| Formula | Symmetry | System | Theory | Result |
|---|---|---|---|---|
| Ge2Pd3Pt | P-6m2 | lattice parameters set to PtNi3Ge2 values | LAK | calculated energy gap 0.0 eV |
| S2Se2SnTi | P-3m1 | - | HSE06 hybrid DFT | calculated minimum direct band gap 0.678 eV |